Calculated properties

- adsorbate-free Cu (111) facet, surface Cu atom (bonded to 9 Cu, and to Ge of the adsorbate; level with the adsorbate-free surface's top heavy atom) beside intact adsorbed Ge(OMe)4, areal coverage of 1.14 per square nanometer: r2SCAN on r2SCAN+rVV10 geometries (remark: at best metastable, as a reacted form is lower) Bader effective charge of copper in the ground state -0.08 e, QTAIM charge of Cu in the presence of the core hole, including the hole's charge 0.43 e